First-principles data

amorphous InGaZnO₄ with a low mass density of 5.53 g cm⁻³, O atom (bonded to 2 Ga and 1 Zn; 2.92 Å from the defect) at an O vacancy holding two H (charge +2; as one H on metal and a hydroxyl; the missing O was bonded to 2 In and 1 Zn; nearest metals In at 2.1 Å, In at 2.1 Å, Zn at 2.6 Å, Zn at 3.6 Å and Zn at 3.6 Å) by LAK on r2SCAN geometries (remark: such values missed their lab check; a learned potential made the glass) -> ¹⁷O quadrupole coupling C_Q (eQV_zz/h) 4.72 MHz